Relaxed structures from a DFT study of a neutral In atom on Si's site in clean Si(001)-2×1, strained by +1.5% in its plane

They can include metastable forms and reference structures, such as a clean host or a free molecule. Learned potentials proposed many of the starting structures, and made any amorphous part.

A slab (H32InSi223, net moment 1 μB), relaxed in r2SCAN+rVV10 with the first 64 atoms held:
256
Lattice="15.6054 0 0 0 15.6054 0 0 0 32.5" pbc="T T F"
H 1.144 1.951 6
H 2.758 1.951 6
H 5.045 1.951 6
H 6.659 1.951 6
H 8.946 1.951 6
H 10.56 1.951 6
H 12.848 1.951 6
H 14.462 1.951 6
H 1.144 5.852 6
H 2.758 5.852 6
H 5.045 5.852 6
H 6.659 5.852 6
H 8.946 5.852 6
H 10.56 5.852 6
H 12.848 5.852 6
H 14.462 5.852 6
H 1.144 9.753 6
H 2.758 9.753 6
H 5.045 9.753 6
H 6.659 9.753 6
H 8.946 9.753 6
H 10.56 9.753 6
H 12.848 9.753 6
H 14.462 9.753 6
H 1.144 13.655 6
H 2.758 13.655 6
H 5.045 13.655 6
H 6.659 13.655 6
H 8.946 13.655 6
H 10.56 13.655 6
H 12.848 13.655 6
H 14.462 13.655 6
Si 0 1.951 6.955
Si 3.901 1.951 6.955
Si 7.803 1.951 6.955
Si 11.704 1.951 6.955
Si 0 5.852 6.955
Si 3.901 5.852 6.955
Si 7.803 5.852 6.955
Si 11.704 5.852 6.955
Si 0 9.753 6.955
Si 3.901 9.753 6.955
Si 7.803 9.753 6.955
Si 11.704 9.753 6.955
Si 0 13.655 6.955
Si 3.901 13.655 6.955
Si 7.803 13.655 6.955
Si 11.704 13.655 6.955
Si 0 0 8.3
Si 3.901 0 8.3
Si 7.803 0 8.3
Si 11.704 0 8.3
Si 0 3.901 8.3
Si 3.901 3.901 8.3
Si 7.803 3.901 8.3
Si 11.704 3.901 8.3
Si 0 7.803 8.3
Si 3.901 7.803 8.3
Si 7.803 7.803 8.3
Si 11.704 7.803 8.3
Si 0 11.704 8.3
Si 3.901 11.704 8.3
Si 7.803 11.704 8.3
Si 11.704 11.704 8.3
Si 5.853 0 9.648
Si 9.753 0 9.64
Si 1.95 3.901 9.639
Si 5.852 3.901 9.648
Si 9.753 3.901 9.641
Si 13.656 3.9 9.646
Si 1.95 7.803 9.639
Si 5.852 7.802 9.648
Si 9.754 7.802 9.641
Si 13.656 7.803 9.646
Si 1.948 11.709 9.635
Si 5.853 11.704 9.648
Si 9.752 11.704 9.64
Si 13.657 11.708 9.642
Si 1.949 15.602 9.636
Si 13.657 15.6 9.642
Si 1.946 1.945 10.974
Si 5.853 1.95 10.996
Si 9.752 1.95 10.982
Si 13.661 1.943 10.984
Si 1.951 5.851 10.981
Si 5.853 5.851 10.996
Si 9.753 5.851 10.982
Si 13.655 5.851 10.993
Si 1.944 9.761 10.97
Si 5.853 9.754 10.994
Si 9.752 9.754 10.981
Si 13.661 9.761 10.983
Si 1.95 13.655 10.982
Si 5.852 13.655 10.996
Si 9.751 13.655 10.982
Si 13.653 13.655 10.995
Si 0.008 1.946 12.33
Si 3.885 1.941 12.32
Si 11.707 1.939 12.316
Si 7.811 1.955 12.339
Si 0.008 5.85 12.333
Si 3.893 5.852 12.332
Si 7.811 5.851 12.335
Si 11.698 5.851 12.33
Si 7.811 9.748 12.337
Si 0.008 9.754 12.328
Si 3.882 9.766 12.315
Si 11.707 9.765 12.314
Si 0.007 13.654 12.333
Si 3.893 13.655 12.334
Si 7.81 13.655 12.337
Si 11.693 13.654 12.334
Si 11.701 7.822 13.65
Si 3.885 0 13.678
Si 7.809 0.002 13.682
Si 11.685 0 13.677
Si 0.015 3.895 13.676
Si 3.885 3.886 13.661
Si 7.821 3.907 13.687
Si 11.708 3.882 13.655
Si 0.009 7.804 13.674
Si 3.874 7.822 13.652
Si 7.813 7.798 13.685
Si 0.013 11.703 13.676
Si 3.892 11.704 13.677
Si 7.816 11.701 13.679
Si 11.693 11.703 13.677
Si 0.006 15.603 13.679
Si 5.845 0.005 15.003
Si 1.954 3.897 15.045
Si 5.838 3.899 14.982
Si 9.788 3.894 15.027
Si 13.659 3.897 14.994
Si 1.948 7.798 15.043
Si 5.822 7.814 14.97
Si 9.781 7.808 15.022
Si 13.649 7.801 14.989
Si 1.952 11.701 15.047
Si 5.855 11.702 15
Si 13.657 11.703 14.995
Si 1.945 15.602 15.049
Si 13.645 15.603 14.997
Si 9.746 0.004 15.055
Si 9.755 11.699 15.052
Si 13.647 1.948 16.332
Si 5.85 1.959 16.337
Si 5.726 5.865 16.257
Si 9.885 5.855 16.327
Si 13.683 5.852 16.328
Si 5.85 9.75 16.332
Si 13.653 9.75 16.325
Si 5.85 13.655 16.332
Si 13.649 13.653 16.331
Si 1.948 1.947 16.404
Si 9.743 1.957 16.412
Si 1.932 5.847 16.405
Si 1.95 9.747 16.399
Si 9.749 9.745 16.406
Si 1.948 13.65 16.405
Si 9.747 13.652 16.408
Si 3.937 1.947 17.714
Si 7.755 1.914 17.734
Si 11.733 1.947 17.717
Si 15.561 1.944 17.708
Si 3.904 5.844 17.7
In 7.784 5.848 17.742
Si 11.786 5.848 17.694
Si 15.571 5.846 17.707
Si 3.938 9.747 17.71
Si 15.565 9.741 17.703
Si 7.76 9.79 17.727
Si 11.74 9.751 17.707
Si 3.939 13.648 17.714
Si 15.561 13.648 17.712
Si 7.759 13.654 17.722
Si 11.737 13.651 17.715
Si 15.523 3.894 19.049
Si 3.978 7.793 19.046
Si 11.783 7.802 19.048
Si 15.524 11.688 19.045
Si 3.934 3.896 19.06
Si 11.726 3.905 19.055
Si 15.574 7.794 19.056
Si 3.928 11.695 19.057
Si 7.714 11.723 19.062
Si 11.733 11.698 19.058
Si 3.975 15.6 19.055
Si 7.755 15.584 19.065
Si 11.767 15.6 19.061
Si 15.569 15.601 19.055
Si 7.7 3.759 19.171
Si 7.759 7.961 19.179
Si 9.766 0.017 20.293
Si 1.916 3.893 20.276
Si 9.727 3.892 20.311
Si 1.984 7.8 20.277
Si 9.803 7.848 20.308
Si 1.913 11.695 20.275
Si 9.718 11.721 20.286
Si 1.977 15.602 20.279
Si 13.622 3.895 20.507
Si 13.681 7.787 20.512
Si 5.81 11.692 20.528
Si 13.627 11.678 20.508
Si 5.863 15.6 20.532
Si 13.674 15.598 20.511
Si 5.795 3.856 20.566
Si 5.846 7.818 20.551
Si 1.948 1.945 21.599
Si 9.755 1.953 21.629
Si 1.945 5.846 21.587
Si 9.742 5.875 21.594
Si 1.945 9.748 21.596
Si 9.776 9.814 21.649
Si 1.936 13.648 21.586
Si 9.727 13.677 21.6
Si 13.674 1.944 21.9
Si 5.837 5.841 21.917
Si 13.651 5.837 21.907
Si 5.788 9.748 21.938
Si 13.667 9.73 21.911
Si 5.805 13.641 21.916
Si 13.678 13.633 21.88
Si 5.806 1.925 21.956
Si 11.624 1.878 23.132
Si 0.119 2.047 23.133
Si 7.905 2.033 23.125
Si 0.113 5.738 23.125
Si 7.905 5.731 23.136
Si 3.766 5.934 23.134
Si 11.579 5.926 23.123
Si 0.12 9.844 23.133
Si 7.875 9.756 23.118
Si 0.112 13.537 23.125
Si 7.873 13.558 23.121
Si 11.61 13.626 23.069
Si 3.742 13.738 23.144
Si 3.751 1.811 23.174
Si 3.746 9.645 23.174
Si 11.64 9.57 23.19
Si 2.884 3.88 23.87
Si 10.672 3.894 23.853
Si 8.807 7.75 23.876
Si 0.987 7.787 23.864
Si 10.774 11.592 23.873
Si 2.859 11.691 23.886
Si 0.971 15.591 23.868
Si 8.599 15.583 24.014
Si 10.896 15.542 24.234
Si 8.501 11.65 24.384
Si 0.657 3.896 24.547
Si 8.455 3.88 24.536
Si 11.042 7.739 24.584
Si 3.207 7.775 24.559
Si 0.631 11.696 24.557
Si 3.185 15.572 24.576

A slab (H32InSi223, net moment 1 μB), relaxed in r2SCAN+rVV10 with the first 64 atoms held:
256
Lattice="15.6054 0 0 0 15.6054 0 0 0 32.5" pbc="T T F"
H 1.144 1.951 6
H 2.758 1.951 6
H 5.045 1.951 6
H 6.659 1.951 6
H 8.946 1.951 6
H 10.56 1.951 6
H 12.848 1.951 6
H 14.462 1.951 6
H 1.144 5.852 6
H 2.758 5.852 6
H 5.045 5.852 6
H 6.659 5.852 6
H 8.946 5.852 6
H 10.56 5.852 6
H 12.848 5.852 6
H 14.462 5.852 6
H 1.144 9.753 6
H 2.758 9.753 6
H 5.045 9.753 6
H 6.659 9.753 6
H 8.946 9.753 6
H 10.56 9.753 6
H 12.848 9.753 6
H 14.462 9.753 6
H 1.144 13.655 6
H 2.758 13.655 6
H 5.045 13.655 6
H 6.659 13.655 6
H 8.946 13.655 6
H 10.56 13.655 6
H 12.848 13.655 6
H 14.462 13.655 6
Si 0 1.951 6.955
Si 3.901 1.951 6.955
Si 7.803 1.951 6.955
Si 11.704 1.951 6.955
Si 0 5.852 6.955
Si 3.901 5.852 6.955
Si 7.803 5.852 6.955
Si 11.704 5.852 6.955
Si 0 9.753 6.955
Si 3.901 9.753 6.955
Si 7.803 9.753 6.955
Si 11.704 9.753 6.955
Si 0 13.655 6.955
Si 3.901 13.655 6.955
Si 7.803 13.655 6.955
Si 11.704 13.655 6.955
Si 0 0 8.3
Si 3.901 0 8.3
Si 7.803 0 8.3
Si 11.704 0 8.3
Si 0 3.901 8.3
Si 3.901 3.901 8.3
Si 7.803 3.901 8.3
Si 11.704 3.901 8.3
Si 0 7.803 8.3
Si 3.901 7.803 8.3
Si 7.803 7.803 8.3
Si 11.704 7.803 8.3
Si 0 11.704 8.3
Si 3.901 11.704 8.3
Si 7.803 11.704 8.3
Si 11.704 11.704 8.3
Si 5.853 0 9.647
Si 9.752 0 9.64
Si 1.95 3.901 9.639
Si 5.852 3.902 9.648
Si 9.754 3.902 9.641
Si 13.656 3.901 9.646
Si 1.95 7.803 9.639
Si 5.852 7.803 9.648
Si 9.753 7.803 9.641
Si 13.655 7.804 9.646
Si 1.949 11.707 9.637
Si 5.853 11.704 9.648
Si 9.753 11.704 9.64
Si 13.657 11.709 9.642
Si 1.948 15.6 9.635
Si 13.657 15.601 9.642
Si 1.944 1.943 10.97
Si 5.853 1.95 10.994
Si 9.753 1.95 10.981
Si 13.661 1.944 10.983
Si 1.951 5.853 10.981
Si 5.853 5.852 10.995
Si 9.753 5.853 10.982
Si 13.655 5.853 10.993
Si 1.946 9.759 10.974
Si 5.853 9.754 10.996
Si 9.752 9.754 10.982
Si 13.661 9.762 10.984
Si 1.95 13.654 10.982
Si 5.852 13.655 10.996
Si 9.751 13.655 10.983
Si 13.653 13.655 10.995
Si 0.008 1.949 12.328
Si 3.882 1.938 12.314
Si 11.708 1.939 12.314
Si 7.811 1.956 12.337
Si 0.008 5.854 12.333
Si 3.893 5.853 12.332
Si 7.811 5.852 12.335
Si 11.698 5.854 12.33
Si 7.811 9.748 12.339
Si 0.007 9.757 12.33
Si 3.886 9.763 12.321
Si 11.707 9.766 12.316
Si 0.006 13.654 12.333
Si 3.894 13.655 12.334
Si 7.81 13.654 12.337
Si 11.693 13.655 12.335
Si 11.701 3.883 13.65
Si 0.014 0 13.676
Si 3.892 0 13.677
Si 7.817 0.002 13.679
Si 11.693 0.001 13.677
Si 0.01 3.9 13.674
Si 3.874 3.882 13.651
Si 7.813 3.906 13.685
Si 0.014 7.807 13.676
Si 3.885 7.818 13.661
Si 7.821 7.797 13.687
Si 11.708 7.824 13.654
Si 0.006 11.705 13.679
Si 3.886 11.704 13.678
Si 7.809 11.702 13.682
Si 11.684 11.705 13.678
Si 1.953 0.003 15.047
Si 5.855 0.002 14.999
Si 13.657 0.001 14.995
Si 1.949 3.906 15.043
Si 5.822 3.889 14.97
Si 9.781 3.897 15.022
Si 13.651 3.903 14.988
Si 1.955 7.807 15.044
Si 5.839 7.804 14.983
Si 9.788 7.81 15.027
Si 13.658 7.806 14.995
Si 1.945 11.707 15.049
Si 5.845 11.698 15.003
Si 13.645 11.705 14.997
Si 9.755 0.005 15.053
Si 9.746 11.7 15.056
Si 5.85 1.954 16.331
Si 13.654 1.955 16.324
Si 5.728 5.837 16.258
Si 9.885 5.849 16.327
Si 13.682 5.851 16.329
Si 5.851 9.744 16.338
Si 13.646 9.756 16.333
Si 5.851 13.654 16.332
Si 13.65 13.656 16.331
Si 1.951 1.957 16.399
Si 9.749 1.96 16.405
Si 1.934 5.858 16.404
Si 9.743 9.746 16.413
Si 1.949 9.756 16.403
Si 1.949 13.659 16.405
Si 9.747 13.657 16.407
Si 7.76 1.913 17.726
Si 3.938 1.956 17.71
Si 11.742 1.953 17.705
Si 15.565 1.963 17.703
Si 3.905 5.861 17.7
In 7.786 5.858 17.744
Si 11.785 5.855 17.695
Si 15.572 5.86 17.706
Si 3.937 9.755 17.714
Si 7.755 9.788 17.735
Si 11.732 9.756 17.718
Si 15.561 9.759 17.707
Si 3.939 13.659 17.714
Si 7.758 13.654 17.723
Si 11.737 13.657 17.715
Si 15.561 13.661 17.712
Si 15.525 0.016 19.045
Si 3.976 3.912 19.045
Si 3.928 0.008 19.056
Si 11.735 0.007 19.055
Si 11.781 3.9 19.05
Si 15.574 3.911 19.053
Si 3.935 7.808 19.062
Si 11.724 7.798 19.056
Si 15.524 7.81 19.05
Si 3.975 11.708 19.055
Si 7.755 11.724 19.065
Si 11.765 11.709 19.063
Si 15.569 11.708 19.055
Si 7.715 15.586 19.061
Si 7.757 3.741 19.18
Si 7.701 7.944 19.176
Si 1.914 0.009 20.277
Si 1.983 3.905 20.276
Si 9.799 3.859 20.312
Si 1.917 7.813 20.277
Si 9.728 7.817 20.317
Si 1.977 11.707 20.279
Si 9.764 11.687 20.296
Si 9.723 15.588 20.282
Si 5.811 0.01 20.527
Si 13.628 0.024 20.506
Si 13.682 3.919 20.51
Si 13.621 7.81 20.507
Si 5.862 11.707 20.532
Si 13.674 11.711 20.51
Si 5.844 3.889 20.55
Si 5.795 7.85 20.571
Si 1.944 1.957 21.595
Si 9.742 5.832 21.598
Si 1.944 5.859 21.587
Si 1.949 9.76 21.601
Si 9.756 9.754 21.638
Si 9.731 13.639 21.596
Si 1.936 13.662 21.586
Si 9.773 1.884 21.652
Si 5.777 1.958 21.932
Si 13.672 1.976 21.907
Si 5.834 5.864 21.919
Si 13.652 5.868 21.907
Si 13.672 9.759 21.901
Si 5.802 13.665 21.913
Si 13.679 13.674 21.878
Si 5.808 9.78 21.963
Si 0.121 1.859 23.134
Si 7.861 1.971 23.109
Si 3.763 5.771 23.135
Si 11.581 5.78 23.125
Si 0.113 5.965 23.125
Si 7.901 5.98 23.141
Si 0.119 9.656 23.134
Si 7.91 9.677 23.132
Si 11.623 9.826 23.135
Si 3.741 13.569 23.144
Si 7.875 13.722 23.108
Si 11.612 13.676 23.067
Si 0.112 13.768 23.124
Si 3.741 2.062 23.175
Si 11.644 2.14 23.184
Si 3.751 9.895 23.177
Si 2.859 0.012 23.884
Si 10.815 0.11 23.884
Si 0.987 3.916 23.865
Si 8.814 3.966 23.873
Si 2.883 7.826 23.871
Si 10.673 7.812 23.856
Si 0.971 11.716 23.87
Si 8.589 11.719 24.072
Si 10.892 11.766 24.238
Si 8.527 0.054 24.295
Si 0.655 7.807 24.548
Si 8.458 7.828 24.536
Si 0.631 0.005 24.555
Si 3.206 3.931 24.563
Si 11.047 3.965 24.582
Si 3.184 11.738 24.581

A slab (H32InSi223, net moment 1 μB), relaxed in r2SCAN+rVV10 with the first 64 atoms held:
256
Lattice="15.6054 0 0 0 15.6054 0 0 0 32.5" pbc="T T F"
H 1.144 1.951 6
H 2.758 1.951 6
H 5.045 1.951 6
H 6.659 1.951 6
H 8.946 1.951 6
H 10.56 1.951 6
H 12.848 1.951 6
H 14.462 1.951 6
H 1.144 5.852 6
H 2.758 5.852 6
H 5.045 5.852 6
H 6.659 5.852 6
H 8.946 5.852 6
H 10.56 5.852 6
H 12.848 5.852 6
H 14.462 5.852 6
H 1.144 9.753 6
H 2.758 9.753 6
H 5.045 9.753 6
H 6.659 9.753 6
H 8.946 9.753 6
H 10.56 9.753 6
H 12.848 9.753 6
H 14.462 9.753 6
H 1.144 13.655 6
H 2.758 13.655 6
H 5.045 13.655 6
H 6.659 13.655 6
H 8.946 13.655 6
H 10.56 13.655 6
H 12.848 13.655 6
H 14.462 13.655 6
Si 0 1.951 6.955
Si 3.901 1.951 6.955
Si 7.803 1.951 6.955
Si 11.704 1.951 6.955
Si 0 5.852 6.955
Si 3.901 5.852 6.955
Si 7.803 5.852 6.955
Si 11.704 5.852 6.955
Si 0 9.753 6.955
Si 3.901 9.753 6.955
Si 7.803 9.753 6.955
Si 11.704 9.753 6.955
Si 0 13.655 6.955
Si 3.901 13.655 6.955
Si 7.803 13.655 6.955
Si 11.704 13.655 6.955
Si 0 0 8.3
Si 3.901 0 8.3
Si 7.803 0 8.3
Si 11.704 0 8.3
Si 0 3.901 8.3
Si 3.901 3.901 8.3
Si 7.803 3.901 8.3
Si 11.704 3.901 8.3
Si 0 7.803 8.3
Si 3.901 7.803 8.3
Si 7.803 7.803 8.3
Si 11.704 7.803 8.3
Si 0 11.704 8.3
Si 3.901 11.704 8.3
Si 7.803 11.704 8.3
Si 11.704 11.704 8.3
Si 1.951 0.001 9.64
Si 5.851 0.001 9.648
Si 9.755 -0.001 9.64
Si 13.655 0 9.648
Si 1.951 3.902 9.64
Si 5.842 3.89 9.636
Si 9.762 3.891 9.631
Si 13.654 3.902 9.649
Si 1.951 7.803 9.642
Si 9.75 7.802 9.648
Si 13.654 7.803 9.65
Si 1.951 11.704 9.64
Si 5.841 11.717 9.635
Si 9.761 11.714 9.632
Si 13.654 11.703 9.649
Si 5.855 7.803 9.654
Si 5.855 1.949 10.998
Si 9.756 1.948 10.985
Si 1.953 1.951 10.982
Si 13.658 1.951 10.995
Si 5.843 5.83 10.978
Si 9.76 5.832 10.971
Si 1.951 5.851 10.983
Si 13.653 5.852 10.999
Si 1.951 9.755 10.983
Si 5.843 9.778 10.977
Si 9.76 9.771 10.973
Si 13.653 9.754 10.999
Si 1.953 13.655 10.982
Si 5.855 13.658 10.998
Si 9.756 13.657 10.986
Si 13.657 13.655 10.996
Si 7.814 1.922 12.339
Si 0.011 1.951 12.334
Si 3.895 1.951 12.334
Si 11.701 1.95 12.335
Si 7.803 5.71 12.263
Si 0.009 5.853 12.335
Si 3.894 5.851 12.336
Si 11.695 5.854 12.341
Si 0.008 9.753 12.335
Si 3.893 9.757 12.335
Si 11.695 9.753 12.342
Si 7.801 9.897 12.264
Si 0.011 13.655 12.334
Si 3.895 13.657 12.334
Si 7.814 13.684 12.339
Si 11.7 13.656 12.335
Si 0.013 0 13.68
Si 3.889 0.001 13.679
Si 7.817 0 13.687
Si 11.694 0 13.68
Si 0.021 3.901 13.679
Si 3.895 3.901 13.68
Si 7.825 3.854 13.673
Si 11.703 3.9 13.681
Si 0.012 7.803 13.682
Si 3.835 7.804 13.684
In 7.835 7.802 13.696
Si 11.74 7.803 13.697
Si 0.02 11.705 13.679
Si 3.895 11.707 13.68
Si 11.703 11.706 13.682
Si 7.826 11.751 13.674
Si 5.85 0.001 15
Si 13.655 0.001 14.999
Si 5.861 3.9 14.994
Si 13.668 3.901 14.999
Si 13.681 7.803 15.001
Si 5.861 11.707 14.995
Si 13.667 11.706 15
Si 1.951 0.001 15.052
Si 9.758 0.001 15.055
Si 1.959 3.901 15.052
Si 9.767 3.904 15.051
Si 1.921 7.804 15.053
Si 5.694 7.804 15.076
Si 9.903 7.805 15.147
Si 1.958 11.707 15.052
Si 9.767 11.702 15.052
Si 5.857 1.952 16.332
Si 13.663 1.951 16.332
Si 5.844 5.841 16.347
Si 13.667 5.85 16.335
Si 5.844 9.766 16.347
Si 13.667 9.756 16.335
Si 5.857 13.655 16.332
Si 13.663 13.656 16.333
Si 1.957 1.951 16.409
Si 9.765 1.953 16.409
Si 9.798 5.84 16.436
Si 1.958 5.851 16.41
Si 1.958 9.757 16.41
Si 9.799 9.768 16.438
Si 1.956 13.657 16.41
Si 9.765 13.653 16.409
Si 3.948 1.951 17.717
Si 7.771 1.953 17.711
Si 11.756 1.952 17.719
Si 15.572 1.95 17.716
Si 3.938 5.836 17.733
Si 11.773 5.83 17.741
Si 7.777 5.86 17.704
Si 15.575 5.85 17.718
Si 7.777 9.748 17.704
Si 3.938 9.771 17.734
Si 11.775 9.777 17.743
Si 15.574 9.759 17.718
Si 3.947 13.656 17.717
Si 7.771 13.655 17.711
Si 11.756 13.656 17.72
Si 15.572 13.659 17.717
Si 7.73 3.907 19.048
Si 7.73 11.701 19.048
Si 3.994 0.001 19.058
Si 7.78 0.001 19.057
Si 11.801 0.001 19.06
Si 15.581 0.002 19.065
Si 3.936 3.89 19.077
Si 11.761 3.888 19.083
Si 15.529 3.899 19.061
Si 3.999 7.803 19.055
Si 7.783 7.804 19.057
Si 11.805 7.803 19.057
Si 15.584 7.804 19.061
Si 3.936 11.717 19.076
Si 11.763 11.719 19.084
Si 15.53 11.71 19.061
Si 1.994 0.001 20.279
Si 9.798 0.001 20.275
Si 1.918 3.896 20.286
Si 9.729 3.901 20.274
Si 1.997 7.804 20.275
Si 9.802 7.803 20.272
Si 1.919 11.712 20.286
Si 9.729 11.705 20.274
Si 5.893 0.002 20.522
Si 13.696 0.002 20.532
Si 5.837 3.903 20.522
Si 13.644 3.894 20.541
Si 5.895 7.804 20.521
Si 13.697 7.804 20.528
Si 5.836 11.705 20.522
Si 13.645 11.715 20.543
Si 1.958 1.947 21.6
Si 9.762 1.951 21.59
Si 1.962 5.853 21.591
Si 9.765 5.852 21.587
Si 1.962 9.756 21.59
Si 9.767 9.753 21.587
Si 1.958 13.661 21.6
Si 9.764 13.655 21.589
Si 13.669 1.947 21.931
Si 5.867 1.953 21.914
Si 5.866 5.854 21.914
Si 13.668 5.853 21.922
Si 5.865 9.754 21.913
Si 13.669 9.755 21.922
Si 5.867 13.656 21.914
Si 13.671 13.663 21.932
Si 3.797 1.853 23.129
Si 11.59 1.851 23.133
Si 0.133 2.051 23.146
Si 7.936 2.056 23.131
Si 0.135 5.752 23.135
Si 7.938 5.751 23.127
Si 3.795 5.956 23.128
Si 11.592 5.958 23.13
Si 3.794 9.652 23.128
Si 11.594 9.653 23.13
Si 0.136 9.856 23.135
Si 7.937 9.858 23.127
Si 0.134 13.558 23.147
Si 7.936 13.555 23.13
Si 3.796 13.755 23.13
Si 11.592 13.76 23.133
Si 1.016 0.002 23.874
Si 8.811 0.003 23.858
Si 2.918 3.905 23.86
Si 10.713 3.905 23.859
Si 1.018 7.804 23.862
Si 8.815 7.805 23.856
Si 2.917 11.704 23.861
Si 10.715 11.705 23.858
Si 3.247 0.002 24.536
Si 11.036 0.002 24.544
Si 0.693 3.905 24.547
Si 8.487 3.905 24.545
Si 3.244 7.804 24.542
Si 11.04 7.806 24.544
Si 0.692 11.703 24.548
Si 8.489 11.706 24.54
